{"formula": "In6P3As2Sb", "sg": "P-4m2, tetragonal", "xc": "r²SCAN", "calculated Eg^dir [eV]": 0.249}
{"formula": "LiH", "sg": "Fm-3m, cubic", "case": "-2% uniaxial strain along [111]", "xc": "GW (G0W0 from PBEsol)", "calculated Eg^dir [eV]": 4.706}
{"formula": "ordered SnS0.5Se1.5", "case": "two-dimensional structure", "xc": "LDA", "calculated Eg^dir [eV]": 0.715}
{"formula": "ZnCd2SeTe2", "sg": "Imm2, orthorhombic", "case": "+6.75% shear strain between [010] and [001]", "xc": "PBE", "calculated Eg^dir [eV]": 0.514}